At the DFT (r2SCAN) level, an In atom (bonded to 6 O at 2.10 to 2.51 Å) in amorphous InGaZnO4 (cooled at 3 K/ps) (defect-free, quenched sample 3) (remark: such values missed their lab check, which had only other elements; a learned potential made the glass) shows a quadrupole coupling C_Q of ¹¹⁵In of -258 MHz and a field-gradient asymmetry η of 0.55.